Calculated properties

| Compound | Functional | Result |
|---|---|---|
| BePd/Ga<sub>2</sub>AsP(110) stack | DFT (r2SCAN) | interface energy E<sub>int</sub> 0.97 J/m2 |
| Pnma BaH<sub>2</sub>(100) with an I4/mmm Bi<sub>2</sub>O<sub>2</sub>Se(101) overlayer | r2SCAN+rVV10 | work of interfacial separation 0.58 J/m2; shortest nearest-neighbor distance across the interface 2.10 Å; interface dipole potential -0.20 eV |